Computed values

HgAlInSe4 (C2) by PET-OMAD-S (machine-learned potential) → energy of mixing from HgIn2Se4 and HgAl2Se4 in the I-4 structure 0.655 meV/atom